Calculated properties

## Bi2SeTe2, sheet, +1% in-plane uniaxial strain perpendicular to the shortest lattice vector
PBE results
hole eff. mass (directional harmonic avg.): 0.516 m_e
elastic strain energy: 0.495 meV/atom
2D uniaxial stress σ (positive in tension): 0.497 N/m

## ScYO3 (P63/mmc), under an applied pressure of 9 GPa
PBE results
remark: doubtful
hole eff. mass (directional harmonic avg.): 2.381 m_e

## ordered Hf0.75Ti0.25O2 (I-42m)
r2SCAN+SOC results
hole eff. mass (directional harmonic avg.): 1.676 m_e

## zinc-blende MgTe
PBEsol results
hole eff. mass (directional harmonic avg.): 0.405 m_e